Simulation summary

monoclinic HfO2 (space group P2_1/c, #14), iridium interstitial defect, charge +2, spin 1/2, about Ci symmetry, nucleus: Hf with 7 O at 2.04 to 2.26 Å, 3.78 Å from the atom with the most spin, mean of 2 alike | r²SCAN on HSE06 geometries (remark: hardly checked against measurements for such a metal; the isotropic part lacks core polarization) | ¹⁷⁷Hf Fermi contact hyperfine interaction: -1.96 MHz | ¹⁷⁷Hf dipolar HFC A_dip (A∥ = A_iso + 2A_dip): -0.09 MHz